1. bare Mo(110) versus α-cristobalite SiO2(101) with 4.9 Si-H per nm², initial uptake of Mo(CO)6 with no inhibitor, precursor at 10 Pa: transition-state theory on rev-vdW-DF2//r2SCAN+rVV10 (no better than guessing on published processes) (remark: this method missed its lab check on sticking probabilities; first steps on ideal surfaces, not a film's selectivity; this approach missed its lab check on selectivity; uptake on H-terminated cristobalite may be too low; uptake on Mo(110) may be too high) log10 of the uptake rate on Mo(110) over that on H-terminated cristobalite (150 °C) 19.6, log10 of the uptake rate on Mo(110) over that on H-terminated cristobalite (250 °C) 16.4, log10 of the uptake rate on Mo(110) over that on H-terminated cristobalite (350 °C) 14.3